## heavily Zn-doped Si₃Ge (P-4m2) with 2.08% substitution on the Si sublattice (7.5×10²⁰ cm⁻³), ordered-alloy crystal, periodically repeated neutral dopant, C2v site next to 2 Si and 2 Ge, fixed undoped r2SCAN cell, no spin–orbit coupling
HSE06 on r2SCAN geometries results
remark: this method missed its lab check; another form is close in energy, and other methods may prefer it
hole optical effective mass along c from the rigid bands of the pristine host at equal carrier density: 0.374 m_e
Drude optical mass transverse to c for the rigid valence bands of the undoped host with the same number of holes: 0.375 m_e

## InGaZnO4 (R3m) with La on 11.1% of the Zn sites (1.4×10²¹ cm⁻³), crystal with Ga and Zn in separate layers, periodic array of neutral dopants, at the undoped r2SCAN lattice, no spin-orbit coupling
LAK on r2SCAN geometries results
remark: the same calculation in HSE06 missed its lab check
c-axis optical effective mass of the undoped host at the same electron density in the rigid-band approximation: 0.518 m_e
optical effective mass perpendicular to the c axis (undoped host, rigid bands, same electron concentration): 0.444 m_e

## InAlP₂ (P-4m2) with 6.25% of the P sites occupied by Te (1.4×10²¹ cm⁻³), chemically ordered alloy, periodic neutral impurities, r2SCAN lattice of the undoped host, spin-orbit coupling neglected
r²SCAN results
remark: the same calculation in HSE06 missed its lab check
c-axis optical effective mass of the undoped host at the same electron density in the rigid-band approximation: 0.370 m_e
optical effective mass perpendicular to the c axis (undoped host, rigid bands, same electron concentration): 0.497 m_e

## γ-InSe (R3m) doped with Cd on 6.25% of the In sites (1.1×10²¹ cm⁻³), bulk van der Waals crystal, ordered neutral dopants on the site next to 3 Se and 1 In in the layer's lower half along z, lattice fixed at undoped-host r2SCAN+rVV10 values, 3m site, without spin-orbit coupling
HSE06 on r2SCAN+rVV10 geometries results
remark: this method missed its lab check; another form is close in energy, and other methods may prefer it
hole optical effective mass along c from the rigid bands of the pristine host at equal carrier density: 0.317 m_e
Drude optical mass transverse to c for the rigid valence bands of the undoped host with the same number of holes: 1.31 m_e

## R3m-phase InGaZnO₄ doped on the O site at Br/(Br + O) = 2.78 at.% (1.4×10²¹ Br atoms/cm³), Ga–Zn layer-segregated crystal, periodically repeated neutral dopant, mirror-only (m) site next to 1 Ga and 3 Zn, fixed undoped r2SCAN cell, no spin–orbit coupling
HSE06 on r2SCAN geometries results
remark: this method missed its lab check
c-axis optical effective mass of the undoped host at the same electron density in the rigid-band approximation: 0.534 m_e
optical effective mass perpendicular to the c axis (undoped host, rigid bands, same electron concentration): 0.424 m_e

## 2H-stacked MoSe₂ (P63/mmc) in which phosphorus substitutes for 1% of the selenium atoms (impurity density 3.2×10²⁰ cm⁻³), layered bulk crystal, periodic neutral dopants, pristine r2SCAN+rVV10 cell, no SOC
LAK on r2SCAN+rVV10 geometries results
remark: the same calculation in HSE06 missed its lab check
hole optical effective mass along c from the rigid bands of the pristine host at equal carrier density: 1.14 m_e
Drude optical mass transverse to c for the rigid valence bands of the undoped host with the same number of holes: 0.869 m_e

## InAlP₂ in the P-4m2 structure with 12.5% Mg occupancy of the Al sublattice (1.4×10²¹ cm⁻³), chemically ordered alloy, periodic neutral impurities, r2SCAN lattice of the undoped host, spin-orbit coupling neglected
r²SCAN results
remark: the same calculation in HSE06 missed its lab check
hole optical effective mass along c from the rigid bands of the pristine host at equal carrier density: 0.723 m_e
Drude optical mass transverse to c for the rigid valence bands of the undoped host with the same number of holes: 0.680 m_e

## InN in the P63mc structure containing 4.5×10²⁰ germanium impurities per cubic centimeter on 1.39% of the indium lattice positions, periodic charge-neutral doping, pristine r2SCAN lattice constants, SOC not included
r²SCAN results
remark: the same calculation in HSE06 missed its lab check
c-axis optical effective mass of the undoped host at the same electron density in the rigid-band approximation: 0.314 m_e
optical effective mass perpendicular to the c axis (undoped host, rigid bands, same electron concentration): 0.344 m_e

## InAlP2 (P-4m2) with Be on 3.12% of the Al sites (3.4×10²⁰ cm⁻³), ordered alloy, periodic array of neutral dopants, at the undoped r2SCAN lattice, no spin-orbit coupling
TASK on r2SCAN geometries results
remark: the same calculation in HSE06 missed its lab check
hole optical effective mass along c from the rigid bands of the pristine host at equal carrier density: 0.680 m_e
Drude optical mass transverse to c for the rigid valence bands of the undoped host with the same number of holes: 0.540 m_e

## InN (P63mc) with Sn on 6.25% of the In sites (2.0×10²¹ cm⁻³), periodic array of neutral dopants, at the undoped r2SCAN lattice, no spin-orbit coupling
TASK on r2SCAN geometries results
remark: the same calculation in HSE06 missed its lab check
c-axis optical effective mass of the undoped host at the same electron density in the rigid-band approximation: 0.498 m_e
optical effective mass perpendicular to the c axis (undoped host, rigid bands, same electron concentration): 0.539 m_e

## heavily Cd-doped GaAlAs₂ (P-4m2) with 3.12% substitution on the Ga sublattice (3.4×10²⁰ cm⁻³), chemically ordered alloy, periodic neutral impurities, r2SCAN lattice of the undoped host, spin-orbit coupling neglected
LAK on r2SCAN geometries results
remark: the same calculation in HSE06 missed its lab check
hole optical effective mass along c from the rigid bands of the pristine host at equal carrier density: 0.482 m_e
Drude optical mass transverse to c for the rigid valence bands of the undoped host with the same number of holes: 0.484 m_e

## heavily Tl-doped Si₃Ge (P-4m2) with 2.08% substitution on the Si sublattice (7.5×10²⁰ cm⁻³), ordered-alloy crystal, periodically repeated neutral dopant, C2v site next to 2 Si and 2 Ge, fixed undoped r2SCAN cell, no spin–orbit coupling
TASK on r2SCAN geometries results
remark: the same calculation in HSE06 missed its lab check; another form is close in energy, and other methods may prefer it
hole optical effective mass along c from the rigid bands of the pristine host at equal carrier density: 0.314 m_e
Drude optical mass transverse to c for the rigid valence bands of the undoped host with the same number of holes: 0.315 m_e

## heavily C-doped GaAlAs₂ (P-4m2) with 1.56% substitution on the As sublattice (3.4×10²⁰ cm⁻³), chemically ordered alloy, periodic neutral impurities, r2SCAN lattice of the undoped host, spin-orbit coupling neglected
TASK on r2SCAN geometries results
remark: the same calculation in HSE06 missed its lab check
hole optical effective mass along c from the rigid bands of the pristine host at equal carrier density: 0.460 m_e
Drude optical mass transverse to c for the rigid valence bands of the undoped host with the same number of holes: 0.466 m_e

## 2H-stacked MoS₂ (P63/mmc) in which nitrogen substitutes for 1.56% of the sulfur atoms (impurity density 5.8×10²⁰ cm⁻³), layered bulk crystal, periodic neutral dopants, pristine r2SCAN+rVV10 cell, no SOC
LAK on r2SCAN+rVV10 geometries results
remark: the same calculation in HSE06 missed its lab check
hole optical effective mass along c from the rigid bands of the pristine host at equal carrier density: 1.05 m_e
Drude optical mass transverse to c for the rigid valence bands of the undoped host with the same number of holes: 0.759 m_e

## Zn₂SnO₄ (P₄₁₂₂) doped with Si on 3.12% of the Zn sites (7.7×10²⁰ cm⁻³), ordered neutral dopants, site CN = 4 (O neighbors), undoped-host lattice (r2SCAN), site sym. 2, w/o SOC
TASK on r2SCAN geometries results
remark: the same calculation in HSE06 missed its lab check; another form is close in energy, and other methods may prefer it
c-axis optical effective mass of the undoped host at the same electron density in the rigid-band approximation: 0.482 m_e
optical effective mass perpendicular to the c axis (undoped host, rigid bands, same electron concentration): 0.489 m_e

## Zn₂SnO₄ (P₄₁₂₂) with 12.5% of the Sn sites occupied by Sb (1.5×10²¹ cm⁻³), periodic charge-neutral doping, pristine r2SCAN lattice constants, SOC not included
r²SCAN results
remark: the same calculation in HSE06 missed its lab check
c-axis optical effective mass of the undoped host at the same electron density in the rigid-band approximation: 0.465 m_e
optical effective mass perpendicular to the c axis (undoped host, rigid bands, same electron concentration): 0.474 m_e